First-principles data

ScB3O6 (C2) by r2SCAN -> electron density of states mass 4.0 m_e, effective density of conduction states at 300 K 2e+20 per cm³, distance to the next conduction band 0.67 eV, hole mass 2.5 m_e, hole density of states mass 2.5 m_e, effective density of valence states at 300 K 1e+20 per cm³
barium cerium actinium nitride BaCeAcN3 (No. 11) by r2SCAN -> electron density of states mass 7.6 m_e, effective density of conduction states at 300 K 5.3e+20 per cm³, distance to the next conduction band 0.00 eV, hole mass 0.82 m_e, hole density of states mass 0.96 m_e, effective density of valence states at 300 K 2.4e+19 per cm³
Cs2HfMo3O12 (C2/c) by r2SCAN -> electron density of states mass 4.3 m_e, effective density of conduction states at 300 K 2.3e+20 per cm³, distance to the next conduction band 0.01 eV, hole mass 11 m_e, hole density of states mass 13 m_e, effective density of valence states at 300 K 1.2e+21 per cm³
Cs2PtBr4 (P4/mmm) by r²SCAN+rVV10 -> electron density of states mass 1.5 m_e, effective density of conduction states at 300 K 4.5e+19 per cm³, distance to the next conduction band 2.93 eV, hole mass 9.7 m_e, hole density of states mass 12 m_e, effective density of valence states at 300 K 9.9e+20 per cm³
francium beryllium hydride Fr2BeH4 (No. 62) by r2SCAN -> electron density of states mass 1.3 m_e, effective density of conduction states at 300 K 3.7e+19 per cm³, distance to the next conduction band 0.00 eV, hole mass 3.3 m_e, hole density of states mass 3.7 m_e, effective density of valence states at 300 K 1.8e+20 per cm³
C4H14F5InN2 (No. 72) by r²SCAN+rVV10 -> electron density of states mass 1.6 m_e, effective density of conduction states at 300 K 4.9e+19 per cm³, distance to the next conduction band 1.41 eV, hole mass 9.9 m_e, hole density of states mass 13 m_e, effective density of valence states at 300 K 1.2e+21 per cm³
francium aluminum sulfide FrAl5S8 (No. 12) by r2SCAN -> electron density of states mass 1.0 m_e, effective density of conduction states at 300 K 2.5e+19 per cm³, distance to the next conduction band 0.50 eV, hole mass 0.90 m_e, hole density of states mass 2.0 m_e, effective density of valence states at 300 K 6.9e+19 per cm³
cesium lithium uranium telluride Cs2Li2UTe4 (No. 12) by r²SCAN+rVV10 -> electron density of states mass 6.8 m_e, effective density of conduction states at 300 K 4.4e+20 per cm³, distance to the next conduction band of its spin 0.22 eV, hole mass 1.1 m_e, hole density of states mass 2.7 m_e, effective density of valence states at 300 K 1.1e+20 per cm³
AcAtBi2O4 (No. 123) by r2SCAN -> electron density of states mass 0.22 m_e, effective density of conduction states at 300 K 2.6e+18 per cm³, distance to the next conduction band 1.72 eV, hole mass 0.61 m_e, hole density of states mass 2.7 m_e, effective density of valence states at 300 K 1.1e+20 per cm³
rubidium neptunium tin bromide RbNpSn2Br8 (No. 10) by r²SCAN+rVV10 -> electron density of states mass 2.5 m_e, effective density of conduction states at 300 K 9.9e+19 per cm³, distance to the next conduction band of its spin 0.01 eV, distance to the conduction bottom of the other spin 0.04 eV, hole mass 6.7 m_e, hole density of states mass 3.7 m_e
Mg3MnI8 (R-3m) by r²SCAN+U+rVV10 -> electron density of states mass 1.2 m_e, effective density of conduction states at 300 K 3.4e+19 per cm³, distance to the next conduction band of its spin 0.02 eV, hole mass 1.3 m_e, hole density of states mass 2.0 m_e, effective density of valence states at 300 K 7e+19 per cm³
cesium nickel fluoride Cs2NiF5 (No. 123) by r²SCAN+U -> electron density of states mass 16 m_e, effective density of conduction states at 300 K 1.6e+21 per cm³, distance to the next conduction band of its spin 1.47 eV, hole mass 1.9 m_e, hole density of states mass 10 m_e, effective density of valence states at 300 K 8e+20 per cm³
zinc protactinium bromide Zn2PaBr8 (No. 12) by r²SCAN+rVV10 -> electron density of states mass 13 m_e, effective density of conduction states at 300 K 1.1e+21 per cm³, distance to the next conduction band of its spin 0.05 eV, distance to the conduction bottom of the other spin 0.47 eV, hole density of states mass 14 m_e, effective density of valence states at 300 K 1.4e+21 per cm³
Rb2NaAlCl6 (Fm-3m) by r²SCAN+rVV10 -> electron density of states mass 0.46 m_e, effective density of conduction states at 300 K 7.8e+18 per cm³, distance to the next conduction band 1.29 eV, hole mass 2.1 m_e, hole density of states mass 7.8 m_e, effective density of valence states at 300 K 5.5e+20 per cm³
C8H16N6S2 (No. 15) by r²SCAN+rVV10 -> electron density of states mass 4.0 m_e, effective density of conduction states at 300 K 2e+20 per cm³, distance to the next conduction band 0.32 eV, hole mass 3.3 m_e, hole density of states mass 3.0 m_e, effective density of valence states at 300 K 1.3e+20 per cm³
thallium barium protactinium sulfide TlBaPaS4 (No. 107) by r²SCAN+rVV10 -> electron density of states mass 5.9 m_e, effective density of conduction states at 300 K 3.6e+20 per cm³, distance to the next conduction band 0.00 eV, hole mass 1.0 m_e, hole density of states mass 1.7 m_e, effective density of valence states at 300 K 5.5e+19 per cm³
CuN4S4Cl2 (Pnma) by r²SCAN+rVV10 -> electron density of states mass 16 m_e, effective density of conduction states at 300 K 1.6e+21 per cm³, distance to the next conduction band of its spin 0.00 eV, hole mass 26 m_e, hole density of states mass 9.3 m_e, effective density of valence states at 300 K 7.1e+20 per cm³
AsFeO5Zn (No. 19) by r²SCAN+U -> electron density of states mass 39 m_e, effective density of conduction states at 300 K 6e+21 per cm³, distance to the next conduction band of its spin 0.00 eV, hole mass 14 m_e, hole density of states mass 15 m_e, effective density of valence states at 300 K 1.4e+21 per cm³
CeCs2P2S7 (No. 5) by r²SCAN+rVV10 -> electron density of states mass 7.7 m_e, effective density of conduction states at 300 K 5.4e+20 per cm³, distance to the next conduction band of its spin 0.01 eV, distance to the conduction bottom of the other spin 0.50 eV, hole density of states mass 14 m_e, effective density of valence states at 300 K 1.3e+21 per cm³
CoO6Si2Zn (No. 15) by r²SCAN+U -> electron density of states mass 20 m_e, effective density of conduction states at 300 K 2.2e+21 per cm³, distance to the next conduction band of its spin 0.00 eV, hole mass 17 m_e, hole density of states mass 13 m_e, effective density of valence states at 300 K 1.2e+21 per cm³
rubidium dysprosium yttrium telluride Rb2DyYTe4 (No. 10) by r²SCAN+rVV10 -> electron density of states mass 1.2 m_e, effective density of conduction states at 300 K 3.4e+19 per cm³, distance to the next conduction band 0.01 eV, hole mass 0.53 m_e, hole density of states mass 1.1 m_e, effective density of valence states at 300 K 2.8e+19 per cm³
C20H28CoNa2O26 (No. 2) by r²SCAN+U+rVV10 -> electron density of states mass 6.8 m_e, effective density of conduction states at 300 K 4.4e+20 per cm³, distance to the next conduction band of its spin 0.33 eV, distance to the conduction bottom of the other spin 0.00 eV, hole density of states mass 14 m_e, effective density of valence states at 300 K 1.3e+21 per cm³
Cs3La3US8 (R-3m) by r²SCAN+rVV10 -> electron density of states mass 2.6 m_e, effective density of conduction states at 300 K 1e+20 per cm³, distance to the next conduction band of its spin 0.21 eV, distance to the conduction bottom of the other spin 0.65 eV, hole mass 3.2 m_e, hole density of states mass 2.0 m_e
Na4Zr2Si3O12 (R-3c) by r2SCAN -> electron density of states mass 0.56 m_e, effective density of conduction states at 300 K 1.1e+19 per cm³, distance to the next conduction band 0.07 eV, hole mass 2.2 m_e, hole density of states mass 2.5 m_e, effective density of valence states at 300 K 9.9e+19 per cm³